Simulation summary

Compound & Symmetry & System & Theory & Remark & Formation energy [eV per atom] \\
\hline
hexagonal SrCu & P6_3/mmc, hexagonal & - & MS-B86bl & - & -0.1 \\
tetragonal Mn2IrCo3Ga2 & P-4m2, tetragonal & - & BLYP & doubtful: it includes the strain energy of another functional's geometry & -0.2 \\
hexagonal Pb4Nb2O9 & P6_3/m, hexagonal & - & HSE06 hybrid DFT & - & -1.9 \\
AgRhGeS4 & Imma & - & SCAN & doubtful: it includes the strain energy of another functional's geometry & -0.5 \\
trigonal GeGa4Se7 & P-3m1, trigonal & - & rev-vdW-DF2 & - & -0.4 \\
tetragonal Fe3AlSiGe & P4/mmm, tetragonal & - & RPA@r2SCAN & - & -0.2 \\
trigonal CsCaSbCl6 & P312, trigonal & - & HSE06 hybrid DFT & - & -1.7 \\
trigonal RbAgSiF6 & P312, trigonal & - & SevenNet-0+D3(BJ) (machine-learned potential) & - & -2.7 \\
orthorhombic Ba2HfZrF12 & C222, orthorhombic & - & r2SCAN meta-GGA & - & -4.2 \\
hexagonal Fe6GaSi & P-6m2, hexagonal & - & r2SCAN-L & - & -0.1 \\
rhombohedral KInI3 & R3, rhombohedral & - & DFT (PBEsol) & - & -1.1 \\
orthorhombic MgIn2O4 & Cmce, orthorhombic & - & HSE06 hybrid DFT & - & -1.8 \\
hexagonal Ti4PbSn & P-6m2, hexagonal & - & DFT (PBEsol) & - & -0.2 \\
tetragonal Y2Ni4AlGe3 & P-4m2, tetragonal & - & optPBE-vdW & doubtful: it includes the strain energy of another functional's geometry & -0.7 \\
orthorhombic Co2Ni2SnGe & Pmc2_1, orthorhombic & - & r2SCAN meta-GGA & doubtful: it includes the strain energy of another functional's geometry & 0.0 \\
orthorhombic Zr2Zn3Al3 & Pmmm, orthorhombic & - & DFT (PBEsol) & - & -0.5 \\
Cu2HgGeS2Te2 & Fmm2 & - & SG4 & - & -0.1 \\
orthorhombic Ta2Mo5Co & Pmmm, orthorhombic & - & r2SCAN meta-GGA & - & -0.1 \\
rhombohedral C4Cl3CoO4Si & R3, rhombohedral & - & rVV10 & - & -1.0 \\
Y6GeTe3Se2 & C2/m & - & HSE06 hybrid DFT & - & -1.7 \\
cubic RuPdAs & F-43m, cubic & - & HSE06 hybrid DFT & - & -0.4 \\
Ba6HfZr3O14 & Amm2 & - & DFT (PBEsol) & - & -3.3 \\
tetragonal TaMn2In & P4/mmm, tetragonal & FM spin arrangement & DFT (PBEsol) & - & 0.0 \\
W2SeTe3 & Pm & - & revTPSS & doubtful: it includes the strain energy of another functional's geometry & -0.2 \\
MnAu3Ga & P21/m & - & HSE06 hybrid DFT & - & -0.3 \\
monoclinic C2H4N4 & P2_1/c, monoclinic & - & vdW-DF-cx & - & -0.1 \\
monoclinic VTaO4 & P2/c, monoclinic & - & HSE06 hybrid DFT & - & -2.9 \\
C6Cl4S4 & P21/c & - & r2SCAN+D3(BJ) & - & 0.1 \\
Ti2IrPtNi2Zn2 & P-4m2 & - & DFT (PBEsol) & - & -0.6 \\
rhombohedral La2RuAlO6 & R-3, rhombohedral & - & DFT (PBEsol) & - & -2.8 \\
Al8P7As & Fmm2 & - & PBEsol+D3 & doubtful: it includes the strain energy of another functional's geometry & -0.6 \\
tetragonal Pb5S2SeTe2 & I4mm, tetragonal & - & r2SCAN meta-GGA & - & -0.6 \\